DFT results

r2SCAN+rVV10 gives a surface As atom (bonded to 3 Ga, and to Al of the adsorbate; 0.2 Å below the adsorbate-free surface's top heavy atom) beside intact adsorbed AlEt3 on pristine GaAs(110) (coverage 0.74 per nm²) (remark: partly dissociated, with a bond stretched by over 18%) a shortest bond length As-Ga of 2.43 Å, a longest bond length As-Ga of 2.50 Å and a bond length As-Al (to the adsorbate) of 2.52 Å.